When Cs2Nb3O5Cl7 (space group C2/c, no. 15) is calculated with r2SCAN+rVV10, the average on-site force constant of Cs is 32 N/m, the average on-site force constant of Nb is 462 N/m, the average on-site force constant of O is 227 N/m and the average on-site force constant of Cl is 77 N/m.

When ZnFe(CO3)2 (space group P-1, no. 2) is calculated with r2SCAN+U, the average on-site force constant of Zn is 126 N/m, the average on-site force constant of Fe is 155 N/m, the average on-site force constant of C is 891 N/m and the average on-site force constant of O is 402 N/m.

We ran r²SCAN on KNaEuNbO5 (space group P4/nmm, no. 129) and found that its average on-site force constant of K is 32 N/m, its average on-site force constant of Na is 83 N/m, its average on-site force constant of Eu is 191 N/m, its average on-site force constant of Nb is 622 N/m and its average on-site force constant of O is 190 N/m.

When NaCrF4 (space group P2_1/c, no. 14) is calculated with r2SCAN+U, the average on-site force constant of Na is 57 N/m, the average on-site force constant of Cr is 456 N/m and the average on-site force constant of F is 139 N/m.

We ran r2SCAN+rVV10 on Al(OH)2At·2H2O (space group C2/c, no. 15) and found that its average on-site force constant of Al is 364 N/m, its average on-site force constant of O is 530 N/m, its average on-site force constant of H is 263 N/m and its average on-site force constant of At is 34 N/m.

When K4MnMo4O15 (space group P-3) is calculated with r2SCAN+U, the average on-site force constant of K is 41 N/m, the average on-site force constant of Mn is 132 N/m, the average on-site force constant of Mo is 926 N/m and the average on-site force constant of O is 253 N/m.

When Li5TaO5 (space group C2/m, no. 12) is calculated with r²SCAN, the average on-site force constant of Li is 70 N/m, the average on-site force constant of Ta is 538 N/m and the average on-site force constant of O is 207 N/m.

When Y2Ti2O5Te2 (space group I4/mmm) is calculated with r2SCAN+rVV10, the average on-site force constant of Y is 161 N/m, the average on-site force constant of Ti is 302 N/m, the average on-site force constant of O is 169 N/m and the average on-site force constant of Te is 96 N/m.

We ran r²SCAN on Na2ZnB6O11 (space group C2/c, no. 15) and found that its average on-site force constant of Na is 42 N/m, its average on-site force constant of Zn is 204 N/m, its average on-site force constant of B is 628 N/m and its average on-site force constant of O is 433 N/m.

When PbZr3O4F6 (space group Fm-3m, no. 225) is calculated with r²SCAN, the average on-site force constant of Pb is 77 N/m, the average on-site force constant of Zr is 371 N/m, the average on-site force constant of O is 219 N/m and the average on-site force constant of F is 114 N/m.

When rock-salt HoN is calculated with r²SCAN, the average on-site force constant of Ho is 212 N/m and the average on-site force constant of N is 150 N/m.

We ran r2SCAN+U+rVV10 on FeF4 (space group P2_1/c, no. 14) and found that its average on-site force constant of Fe is 526 N/m and its average on-site force constant of F is 153 N/m.

We ran r2SCAN+rVV10 on K3SbSe4 (space group R3c) and found that its average on-site force constant of K is 31 N/m, its average on-site force constant of Sb is 244 N/m and its average on-site force constant of Se is 86 N/m.

When SiN2 (space group Pa-3) is calculated with r²SCAN, the average on-site force constant of Si is 475 N/m and the average on-site force constant of N is 486 N/m.

We ran r²SCAN on KNO2 (space group P2_1/c, no. 14) and found that its average on-site force constant of K is 38 N/m, its average on-site force constant of N is 586 N/m and its average on-site force constant of O is 335 N/m.

When ZnGe(PO4)2 (space group C2/m, no. 12) is calculated with r²SCAN, the average on-site force constant of Zn is 157 N/m, the average on-site force constant of Ge is 435 N/m, the average on-site force constant of P is 1016 N/m and the average on-site force constant of O is 371 N/m.

When NiIn2SnO6 (space group R3) is calculated with r2SCAN+U, the average on-site force constant of Ni is 170 N/m, the average on-site force constant of In is 265 N/m, the average on-site force constant of Sn is 418 N/m and the average on-site force constant of O is 201 N/m.

When SrCaZnAsP (space group Cmc21) is calculated with r²SCAN, the average on-site force constant of Sr is 66 N/m, the average on-site force constant of Ca is 97 N/m, the average on-site force constant of Zn is 78 N/m, the average on-site force constant of As is 106 N/m and the average on-site force constant of P is 105 N/m.

We ran r²SCAN on RbGa3(SeO3)2F6 (space group P63mc) and found that its average on-site force constant of Rb is 13 N/m, its average on-site force constant of Ga is 328 N/m, its average on-site force constant of Se is 581 N/m, its average on-site force constant of O is 262 N/m and its average on-site force constant of F is 130 N/m.

When LiNO3 (space group R-3c) is calculated with r²SCAN, the average on-site force constant of Li is 40 N/m, the average on-site force constant of N is 970 N/m and the average on-site force constant of O is 392 N/m.

When NiVF6 (space group P-1, no. 2) is calculated with r2SCAN+U, the average on-site force constant of Ni is 220 N/m, the average on-site force constant of V is 536 N/m and the average on-site force constant of F is 141 N/m.

We ran r²SCAN on Ba4PtTi2O10 (space group Cmce, no. 64) and found that its average on-site force constant of Ba is 96 N/m, its average on-site force constant of Pt is 671 N/m, its average on-site force constant of Ti is 384 N/m and its average on-site force constant of O is 174 N/m.

We ran r2SCAN+rVV10 on Ag2ZnSiTe4 (space group I-4, no. 82) and found that its average on-site force constant of Ag is 53 N/m, its average on-site force constant of Zn is 85 N/m, its average on-site force constant of Si is 175 N/m and its average on-site force constant of Te is 122 N/m.

When Co3Sb4O6F6 (space group R3, no. 146) is calculated with r2SCAN+U, the average on-site force constant of Co is 196 N/m, the average on-site force constant of Sb is 307 N/m, the average on-site force constant of O is 216 N/m and the average on-site force constant of F is 72 N/m.